Computed values

crystal; symmetry; system; method; magnetic moment per atom [μB per atom]
Ca2VO4; Pbam; (010) surface, 4.6 Å film; r2SCAN meta-GGA; 0.1
Cr2 O8 Sc1 Y1; I-4m2, tetragonal; -; DFT-LDA; 0.2
Al1 Mn2 Si1(100); I4/mmm, tetragonal; 3.7 Å thick layer; SOGGA; 1.5
Ta2WCo9; P-3m1; (0001) surface, 6.2 Å film; PBEsol+SOC; 0.5
Tl2MnBr6; Fm-3m; -; r2SCAN meta-GGA; 0.3
La1 N2 Sm1; P4/mmm, tetragonal; -; DFT-LDA; 1.3
Ag1 Cu1 Sc4(110); P4/mmm, tetragonal; 4.6 Å thick layer; DFT (PBEsol); 0.0
IrRhAl4; -; (010) film, about 7 Å thick (on the ordered crystal's own axes), with Ni for the outermost Al; DFT (PBEsol); 0.1